DFT results

Formula  Symmetry  System  Method  Average nearest-neighbour interatomic distance [angstrom]  Slab thickness between the outermost nuclei [angstrom]  Shortest interatomic distance [angstrom]
HgZnSSe  R3m  (11-20) surface, 12.2 Å film  GGA-PBEsol  2.371  10.71  2.256